Task: estimate the optB88-vdW result for Cd<sub>2</sub>Co<sub>2</sub>Ge in P-3m1, No. 164.
Answer: formation enthalpy 0.1 eV per atom

Task: estimate the r²SCAN result for AlGaLaY in F-43m, No. 216.
Answer: formation enthalpy -0.5 eV per atom

Task: estimate the r2SCAN+rVV10 result for Mo<sub>3</sub>NbTaTi in Cmm2, No. 35.
Answer: formation enthalpy -0.1 eV per atom

Task: estimate the MACE-MPA-0 (machine-learned potential) result for Ta4V4AlSn3 in P2/m.
Answer: formation enthalpy 0.0 eV per atom

Task: estimate the MACE-MPA-0 (machine-learned potential) result for Mg2WAu3 in P4/mmm.
Answer: formation enthalpy -0.1 eV per atom

Task: estimate the GGA-PBEsol result for MoTi8 in I4/mmm.
Answer: formation enthalpy 0.0 eV per atom

Q: What does GGA-PBEsol give for Ti2AgCu in P4mm?
A: The formation enthalpy is -0.1 eV per atom.

Q: What does SevenNet-0 (machine-learned potential) give for CuGeBiTe in R3m?
A: The formation enthalpy is 0.0 eV per atom.

Task: estimate the HSE06 result for Ba<sub>3</sub>Cl<sub>2</sub>N<sub>4</sub>Sr in P1, No. 1.
Answer: formation enthalpy -1.2 eV per atom

Q: What does HSE06 give for CaCuMg in I4mm, No. 107?
A: The formation enthalpy is 0.0 eV per atom.

Q: What does r2SCAN+rVV10 give for Al<sub>4</sub>Ga<sub>3</sub>SiSr<sub>2</sub> in P-4m2, No. 115 (remark: doubtful: it includes the strain energy of another functional's geometry)?
A: The formation enthalpy is -0.4 eV per atom.

Task: estimate the r²SCAN result for AgCdNaS<sub>4</sub>Si in I-4, No. 82.
Answer: formation enthalpy -0.8 eV per atom

Q: What does WC give for AlLuO<sub>6</sub>Sc<sub>2</sub> in R3, No. 146 (remark: doubtful: it includes the strain energy of another functional's geometry)?
A: The formation enthalpy is -3.4 eV per atom.

Q: What does r2SCAN+rVV10 give for CoCs<sub>2</sub>NiPdS<sub>4</sub> in C2/m, No. 12?
A: The formation enthalpy is -0.9 eV per atom.

Task: estimate the r²SCAN result for Ir<sub>3</sub>Rh<sub>3</sub>V<sub>2</sub> in P-6m2, No. 187.
Answer: formation enthalpy -0.5 eV per atom

Task: estimate the SevenNet-l3i5 (machine-learned potential) result for AuGaS<sub>2</sub> in I-42m, No. 121.
Answer: formation enthalpy -0.4 eV per atom

Task: estimate the HSE06 result for AgMg<sub>2</sub>Pt in Fm-3m, No. 225 (remark: doubtful: it includes the strain energy of another functional's geometry).
Answer: formation enthalpy -0.6 eV per atom

Q: What does r2SCAN+SOC give for CVW in P31m, No. 157?
A: The formation enthalpy is -0.4 eV per atom.

Q: What does r²SCAN give for GeLuTi in P4/nmm, No. 129?
A: The formation enthalpy is -0.8 eV per atom.

Q: What does GGA-PBEsol give for CaGe<sub>2</sub>MgRh<sub>2</sub> in P4mm, No. 99?
A: The formation enthalpy is -0.7 eV per atom.

Q: What does WC give for Ge<sub>2</sub>Hf<sub>6</sub>Ni in P-62m, No. 189 (remark: doubtful: it includes the strain energy of another functional's geometry)?
A: The formation enthalpy is -0.6 eV per atom.

Task: estimate the MS1 result for As<sub>4</sub>Pd<sub>4</sub>Zr<sub>3</sub> in I-42m, No. 121.
Answer: formation enthalpy -0.8 eV per atom

Task: estimate the GGA-PBEsol result for BaPdSi<sub>2</sub>Sn in I4mm, No. 107.
Answer: formation enthalpy -0.6 eV per atom

Q: What does PET-MAD-S 1.6 (machine-learned potential) give for ScIrAg6 in Fm-3m?
A: The formation enthalpy is 0.1 eV per atom.

Q: What does AM05 give for Ca<sub>2</sub>S<sub>3</sub>Y in P-3m1, No. 164?
A: The formation enthalpy is -2.2 eV per atom.

Q: What does SevenNet-0 (machine-learned potential) give for Ag<sub>2</sub>Nb<sub>5</sub>O<sub>16</sub>Ta in P1, No. 1?
A: The formation enthalpy is -2.3 eV per atom.

Task: estimate the r²SCAN result for AsGa<sub>6</sub>P<sub>3</sub>Sb<sub>2</sub> in P3m1, No. 156.
Answer: formation enthalpy -0.3 eV per atom

Task: estimate the MACE-MPA-0 (machine-learned potential) result for Fe5Ir in C2/m.
Answer: formation enthalpy 0.0 eV per atom

Task: estimate the HSE06 result for K2TiTeO6 in Fm-3m.
Answer: formation enthalpy -2.0 eV per atom

Q: What does rSCAN give for AlGa<sub>5</sub>N<sub>2</sub>Sb<sub>4</sub> in P3m1, No. 156 (remark: doubtful: it includes the strain energy of another functional's geometry)?
A: The formation enthalpy is 0.1 eV per atom.

Task: estimate the MACE-MPA-0 (machine-learned potential) result for Cu<sub>3</sub>Ni<sub>2</sub> in P-3m1, No. 164.
Answer: formation enthalpy 0.3 eV per atom

Task: estimate the rVV10 result for HfPt<sub>2</sub>S<sub>6</sub> in R-3, No. 148.
Answer: formation enthalpy -0.8 eV per atom